bare amorphous Al2O3 substrate, surface Al atom (bonded to 3 O, and to O of the adsorbate; 0.2 Å below the adsorbate-free surface's top heavy atom) beside intact adsorbed EtOH, coverage 0.90 per nm²
functional: r2SCAN ΔSCF on r2SCAN+rVV10 geometries
remark: one small patch, and a learned potential made the glass; its calibration, in a metal, may not carry over; at best metastable, as a reacted form is lower
Al 2p3/2 BE (vs. E_vac of the adsorbate-free surface, one-point calibration to experiment): 79.50 eV